Simulation summary

Within ωB97M-V//ωB97X-D3(BJ), gaseous HOBB(OH)2 (remark: not checked against measurements; a ground state's spin is unsure) is found to have an EA (adiabatic) of 0.13 eV.
Within CCSD(T)//ωB97X-D3(BJ), gaseous Ni(OH) (name: hydroxonickel) (remark: not checked against measurements; spin-contaminated; a ground state's spin is unsure) is found to have an EA (adiabatic) of 1.08 eV.
gaseous C6H5Cl (name: chlorobenzene) was studied in B2GP-PLYP-D3(BJ)//ωB97X-D3(BJ) (remark: not checked against measurements; the ion is at best metastable), where its EA_ad (anion greatly elongated) equals -0.35 eV and its VDE of the anion (substantial bond elongation) equals 2.35 eV.
gaseous CoCp(CO)2 (name: dicarbonyl(cyclopentadienyl)cobalt) was studied in B2GP-PLYP-D3(BJ)//ωB97X-D3(BJ) (remark: not checked against measurements; the double hybrid and the other functionals disagree), where its EA (adiabatic) equals -1.34 eV and its vertical detachment energy (VDE) of the anion equals 0.17 eV.
Within PBE0-D3(BJ)//ωB97X-D3(BJ), gaseous Ru(allyl)2(cod) (name: bis(allyl)(1,5-cyclooctadiene)ruthenium) (remark: not checked against measurements; the ion is at best metastable) is found to have an AEA with rearrangement upon electron attachment of 0.04 eV and a vertical electron detachment energy of the rearranged anion of 1.65 eV.
Within ωB97M-V//ωB97X-D3(BJ), gaseous H2NS (name: aminosulfanyl radical) (remark: not checked against measurements) is found to have an EA (adiabatic) of 1.05 eV.
gaseous Hf(MeCp) (name: (methylcyclopentadienyl)hafnium) was studied in PBE0-D3(BJ)//ωB97X-D3(BJ) (remark: not checked against measurements; a ground state's spin is unsure; more diffuse functions might bind the anion more), where its EA (adiabatic) equals 0.46 eV and its vertical detachment energy (VDE) of the anion equals 0.45 eV.
gaseous FeF2(CO)3 (name: tricarbonyldifluoroiron) was studied in ωB97M-V//ωB97X-D3(BJ) (remark: not checked against measurements; far from the other functionals; a ground state's spin is unsure), where its EA (adiabatic) equals 1.55 eV.
Within ωB97M-V//ωB97X-D3(BJ), gaseous (CH3)2CHNHCH(CH2)CH3 (remark: not checked against measurements) is found to have an EA (adiabatic) of 0.37 eV.
gaseous Nb(NH2)4 (name: tetraamidoniobium) was studied in r2SCAN-D4//ωB97X-D3(BJ) (remark: not checked against measurements; a ground state's spin is unsure; the ion is at best metastable), where its EA (adiabatic) equals -0.37 eV and its vertical detachment energy (VDE) of the anion equals 0.65 eV.
Within B2GP-PLYP-D3(BJ)//ωB97X-D3(BJ), gaseous ClO2 (name: chlorine dioxide) is found to have an EA (adiabatic) of 2.03 eV.
Within B2GP-PLYP-D3(BJ)//ωB97X-D3(BJ), gaseous Ni(CO)2(SMe2) (name: dicarbonyl(dimethyl sulfide)nickel) (remark: not checked against measurements; the double hybrid and the other functionals disagree; spin-contaminated; more diffuse functions might bind the anion more) is found to have an EA (adiabatic) of -1.60 eV and a vertical detachment energy (VDE) of the anion of -1.52 eV.
Within PBE0-D3(BJ)//ωB97X-D3(BJ), gaseous Zn(iPr)2 (name: diisopropylzinc) (remark: not checked against measurements; the ion is at best metastable) is found to have an EA (adiabatic) of -0.30 eV and a vertical detachment energy (VDE) of the anion of 0.34 eV.
gaseous AlCl3(NHMe2) (name: trichloro(dimethylamine)aluminium) was studied in CCSD(T)//ωB97X-D3(BJ) (remark: not checked against measurements; the ion is at best metastable; a dipole-bound anion wouldn't show in this basis), where its EA (adiabatic) equals -0.39 eV.
gaseous AlH(NEtMe2) (name: (ethyldimethylamine)hydridoaluminium) was studied in CCSD(T)//ωB97X-D3(BJ) (remark: not checked against measurements; more diffuse functions might bind the anion more; the ion is at best metastable; a dipole-bound anion wouldn't show in this basis), where its EA_ad (anion is a loosely bound fragment complex) equals -0.36 eV.
Within r2SCAN-D4//ωB97X-D3(BJ), gaseous Ru(CO)4(PMe3) (name: tetracarbonyl(trimethylphosphine)ruthenium) (remark: not checked against measurements; the ion is at best metastable; a dipole-bound anion wouldn't show in this basis) is found to have an EA (adiabatic) of 0.20 eV.